Calculated properties

pyrochlore Mn₂In₂O₇ by hybrid DFT (HSE06) → computed direct band gap 3.13 eV
FeMoO4 (P-1) by hybrid DFT (HSE06) → computed direct band gap 2.00 eV
Ba₂Mg₃H₁₀ (C2/m) by hybrid DFT (HSE06) → computed direct band gap 4.47 eV
monoclinic BaBiO3 (C2/m) by hybrid DFT (HSE06) → computed direct band gap 1.77 eV